Calculated properties

Within PET-MAD-S 1.6 (machine-learned potential), the (010) surface plane of SnSi2 (tin silicide) (Imm2) (H-passivated thin film, t = 6.2 Å) is found to have an E_surf with the bulk solid and H2 molecules as reference states of 0.404 J/m².

Within GGA-PBEsol, the (10-10) surface of R8 Ge (R-3) (3.6 Å film, hydrogen-capped) is found to have an E_surf with the bulk solid and H2 molecules as reference states of 0.316 J/m².

Within r²SCAN, the (110) alpha-Sn surface (Fd-3m) (H-passivated thin film, t = 9.5 Å) is found to have an E_surf with the bulk solid and H2 molecules as reference states of 0.494 J/m².

The (010) surface of SnGeSi4 (Imm2) (6.1 Å film, hydrogen-capped) was studied in PW91 (remark: doubtful: it includes the strain energy of another functional's geometry), where its E_surf with the bulk solid and H2 molecules as reference states equals 0.075 J/m².

Within LDA, the (110) surface of 3C-SiC (F-43m) (6.2 Å film, hydrogen-capped) (remark: doubtful: it includes the strain energy of another functional's geometry) is found to have an E_surf with the bulk solid and H2 molecules as reference states of -0.189 J/m².

the (110) zinc-blende SnGe surface (H-passivated thin film, t = 4.3 Å) was studied in GGA-PBE, where its E_surf with the bulk solid and H2 molecules as reference states equals 0.303 J/m².

Within GGA-PBE, the (11-20) SiGe surface (R-3m) (H-passivated thin film, t = 7.9 Å) (remark: doubtful: it includes the strain energy of another functional's geometry) is found to have an E_surf with the bulk solid and H2 molecules as reference states of 0.221 J/m².

Within MACE-MPA-0 (machine-learned potential), the (11-20) Si2GeSn surface (P3m1) (H-passivated thin film, t = 6.1 Å) is found to have an E_surf with the bulk solid and H2 molecules as reference states of 0.156 J/m².

Within GGA-PBE, the (100) Si3GeSn2 surface (Imm2) (H-passivated thin film, t = 4.1 Å) (remark: doubtful: it includes the strain energy of another functional's geometry) is found to have an E_surf with the bulk solid and H2 molecules as reference states of 0.116 J/m².

Within r²SCAN, the (110) surface of SnSiGe2 (I-42d) (6.3 Å film, hydrogen-capped) is found to have an E_surf with the bulk solid and H2 molecules as reference states of 0.331 J/m².

The (110) surface plane of cubic diamond (C) (H-passivated thin film, t = 7.5 Å) was studied in PET-OMat-S (machine-learned potential), where its E_surf with the bulk solid and H2 molecules as reference states equals -0.991 J/m².

Within LDA, the (11-20) surface plane of SnSi3 (tin silicide) (P3m1) (H-passivated thin film, t = 8.1 Å) (remark: doubtful: it includes the strain energy of another functional's geometry) is found to have an E_surf with the bulk solid and H2 molecules as reference states of 0.004 J/m².

The (100) surface of SiGe5 (I-4m2) (6.0 Å film, hydrogen-capped) was studied in GGA-PBEsol, where its E_surf with the bulk solid and H2 molecules as reference states equals 0.331 J/m².

the (010) SnSi2Ge3 surface (Imm2) (H-passivated thin film, t = 6.1 Å) was studied in GGA-PBE, where its E_surf with the bulk solid and H2 molecules as reference states equals 0.234 J/m².

The (10-10) surface of hexagonal diamond Si (P63/mmc) (16.6 Å film, hydrogen-capped) was studied in BLYP (remark: doubtful: it includes the strain energy of another functional's geometry), where its E_surf with the bulk solid and H2 molecules as reference states equals 0.025 J/m².

Within PET-OMat-S (machine-learned potential), the (11-20) SiGe3 surface (P3m1) (H-passivated thin film, t = 4.0 Å) is found to have an E_surf with the bulk solid and H2 molecules as reference states of 0.197 J/m².

Within PET-OMat-S (machine-learned potential), the (11-20) Si3Ge2Sn surface (P3m1) (H-passivated thin film, t = 4.0 Å) is found to have an E_surf with the bulk solid and H2 molecules as reference states of 0.136 J/m².

Within GGA-PBEsol, the (100) surface plane of SnGe3 (tin germanide) (Pmn21) (H-passivated thin film, t = 8.4 Å) (remark: doubtful: it includes the strain energy of another functional's geometry) is found to have an E_surf with the bulk solid and H2 molecules as reference states of 0.342 J/m².

the (100) GeSi3 surface (Fmm2) (H-passivated thin film, t = 5.8 Å) was studied in LDA, where its E_surf with the bulk solid and H2 molecules as reference states equals 0.061 J/m².

Within GGA-PBEsol, the (001) SnGeSi surface (C2/m) (H-passivated thin film, t = 5.3 Å) is found to have an E_surf with the bulk solid and H2 molecules as reference states of 0.543 J/m².

Within PET-OMAD-S (machine-learned potential), the (100) Ge2Si surface (Imma) (H-passivated thin film, t = 7.9 Å) is found to have an E_surf with the bulk solid and H2 molecules as reference states of 0.255 J/m².

The (11-20) surface plane of Sn3Si (tin silicide) (P3m1) (H-passivated thin film, t = 4.4 Å) was studied in GGA-PBE, where its E_surf with the bulk solid and H2 molecules as reference states equals 0.335 J/m².

Within GGA-PBE, the (100) GeSi5 surface (Imm2) (H-passivated thin film, t = 7.8 Å) (remark: doubtful: it includes the strain energy of another functional's geometry) is found to have an E_surf with the bulk solid and H2 molecules as reference states of 0.173 J/m².

the (11-20) Sn2GeSi surface (R3m) (H-passivated thin film, t = 6.5 Å) was studied in GGA-PBEsol (remark: doubtful: it includes the strain energy of another functional's geometry), where its E_surf with the bulk solid and H2 molecules as reference states equals 0.350 J/m².